formula, symmetry, theory, result
LaNdZr2O7, "Imma, #74", GGA-PBEsol, mean La–neighbor distance (8 nearest neighbors) 2.526 Å
LaLuTaAsO8, "Cm, #8", GGA-PBEsol, mean La–neighbor distance (8 nearest neighbors) 2.519 Å; mean Lu–neighbor distance (8 nearest neighbors) 2.448 Å
LaTaO4, "P2/c, #13", GGA-PBE, mean La–neighbor distance (8 nearest neighbors) 2.528 Å
La3YTa2Nb2O16, C2, r²SCAN, mean La–neighbor distance (8 nearest neighbors) 2.492 Å; mean Y–neighbor distance (8 nearest neighbors) 2.406 Å
La3YSc4O12, "Pm, #6", GGA-PBEsol, mean La–neighbor distance (8 nearest neighbors) 2.587 Å; mean Y–neighbor distance (8 nearest neighbors) 2.494 Å
fergusonite LaNbO4, "C2/c, #15", GGA-PBEsol, mean La–neighbor distance (8 nearest neighbors) 2.484 Å
BaLa2Cl8, "C2/m, #12", GGA-PBEsol, mean La–neighbor distance (8 nearest neighbors) 2.870 Å